1. an O vacancy near the interface of amorphous SiO2 on amorphous InGaZnO4, 5.4 Å into the amorphous InGaZnO4 from interface 1, at a site bonded to 2 Ga + 1 In + 1 Zn: HSE06 (remark: one site in one model) net spin moment (charge state 0) 0.00 μB, shortest distance across the vacancy, Ga-Zn (charge state 0) 2.72 Å
2. missing O atom near the interface of SiO2 with 4H-SiC(1-100), z = 4.6 Å into a-SiO2 (z = 0 at interface 2), bonding neighbors: 2 Si: HSE06 (remark: one site in one model) net spin moment (charge state -2) 0.00 μB, shortest distance across the vacancy, Si-Si (charge state -2) 5.51 Å
3. a Si dangling bond (backed by three O) near the interface of SiO2 on Si(001) (model 2), 2.6 Å into the amorphous SiO2 from interface 1: HSE06 (remark: one site in one model) net spin moment (charge state -1) 0.00 μB, length of the Si atom's shortest bond, to O (charge state -1) 1.717 Å, intrinsic atomic orbital (IAO) charge of the Si atom (charge state -1) 0.83 e